Within DFT-r2SCAN, an O atom (bonded to 1 In and 2 Zn at 1.91 to 1.99 Å) in amorphous In-Ga-Zn oxide (In:Ga:Zn = 1:4:1) (defect-free, quenched sample 3) (remark: such values missed their lab check; a learned potential made the glass) is found to have a quadrupole coupling C_Q of ¹⁷O of 5.72 MHz and a field-gradient asymmetry η of 0.70.